Compound	Space group	Method	Remark	Debye temperature derived from elastic moduli [K]
AgCo2NiF8	Cmmm	GGA-PBEsol	not the ground state	336.5
TiCoSi	P2<sub>1</sub>/m, monoclinic	GGA-PBEsol	-	514.5
ZnCu<sub>3</sub>O<sub>4</sub>	Pm-3m, cubic	SevenNet-l3i5 (machine-learned potential)	-	417.3
LaPtPdIn	R3m, rhombohedral	GGA-PBEsol	-	214.9
AgAu<sub>7</sub>CuSn<sub>2</sub>	Cm, monoclinic	PET-OMat-S (machine-learned potential)	-	130.6
Hf<sub>6</sub>C<sub>3</sub>O<sub>2</sub>	C2/m, monoclinic	GGA-PBEsol	-	435.5
Y<sub>3</sub>Zn	Cmmm, orthorhombic	GGA-PBEsol	-	266.4
CsHg2InSe4	I222	GGA-PBEsol	-	120.6
NaLiMnBr<sub>4</sub>	I-4, tetragonal	HSE	-	104.1
Ga6PAs5	C2	PET-OMat-S (machine-learned potential)	-	330.9
SrAgSbSe<sub>3</sub>	P2<sub>1</sub>/m, monoclinic	PET-OMat-S+D3(BJ) (machine-learned potential)	-	201.8
TaPtGe	P2<sub>1</sub>/m, monoclinic	GGA-PBEsol	-	297.8
Ga3AlBAs5	Imm2	MACE-MPA-0+D3(BJ) (machine-learned potential)	-	314.3
ordered Al<sub>0.5</sub>In<sub>0.5</sub>VO<sub>4</sub>	C2/m, monoclinic	r²SCAN	-	536.1
Cs<sub>3</sub>Rb<sub>2</sub>AuBiSb	R3m, rhombohedral	HSE	-	103.4
Mg3HgTe2Se2	Cmm2	HSE	-	193.7
BeAg2Cl4	I-42m	GFN1-xTB (tight binding)	-	130.8
Li<sub>2</sub>SiSe<sub>3</sub>	Cmc2<sub>1</sub>, orthorhombic	PET-OMAD-S (machine-learned potential)	-	224.0
Hf<sub>2</sub>AlSi<sub>2</sub>	Immm, orthorhombic	GGA-PBEsol	-	406.2
CaZnAsH	R-3m, rhombohedral	GGA-PBEsol	-	403.5
Sc<sub>3</sub>PTe	P2<sub>1</sub>/m, monoclinic	GGA-PBEsol	-	369.6
SrY<sub>2</sub>F<sub>8</sub>	C2, monoclinic	GGA-PBEsol	-	396.5